SrMg2Ag2Sn2 (R-3m), neutral Sn interstitial, 28-atom cell | GGA-PBEsol | largest shift of a host atom: 0.789 Å
Pb7STe6 (C2/m), neutral S interstitial (S(i)), 42 atoms per supercell | r²SCAN | largest shift of a host atom: 1.025 Å
Sr2Au4ZnGe3 (P-4m2), neutral C interstitial, 30-atom cell | r²SCAN | largest shift of a host atom: 0.525 Å
Au3Ga4La2Zn (P-4m2), neutral H interstitial (H(i)), 30 atoms per supercell | r²SCAN | largest shift of a host atom: 0.228 Å